First-principles data

Formula; Space group; System; Functional; Remark; Result
Cd4HgSeTe4; R3m, no. 160; -; r²SCAN; -; "lowest optical phonon at the zone centre (negative if imaginary) 18.07 cm⁻¹; mean lattice thermal conductivity at 300 K 1.752 W/(m K); lattice thermal conductivity across the c axis at 300 K 1.986 W/(m K); mean lattice thermal conductivity at 300 K with a single isotope of each element 1.767 W/(m K)"
purple plague (AuAl2); -; -1.5% (111) biaxial strain; PET-OMat-S (machine-learned potential); -; "energy relative to the unstrained cell 1.563 meV/atom; mean in-plane stress, positive in tension -1.419 GPa"
Mn2RuC6As6; P-31m, no. 162; -; PBEsol; -; volume 20.0 Å³ per atom
HfNbWAl9; Fmm2, no. 42; -; SG4; doubtful: it includes the strain energy of another functional's geometry; energy of formation -0.32 eV per atom
CsNa2SbSe4; I-42m, no. 121; -; r2SCAN+SOC; -; volume 34.0 Å³ per atom
BaCu2Si; P63/mmc, no. 194; -; r²SCAN; -; "resistivity from phonons at 300 K (in the basal plane) 17.89 μΩ cm; resistivity from phonons at 300 K (along c) 60.11 μΩ cm; electron-phonon coupling constant λ 0.409; electrons' mean free path at 300 K 9.227 nm"
MgCdHgTe3; P-4m2, no. 115; -; r²SCAN; -; calculated band gap 1.00 eV
Pd2CdZn6; P-62m; -; PBEsol; -; energy of formation -0.20 eV per atom